We ran DFT-r2SCAN on LaPtGe2 in Cmcm and found that its shortest Pt–Ge bond length is 2.47 Å and its shortest La–Ge bond length is 3.30 Å.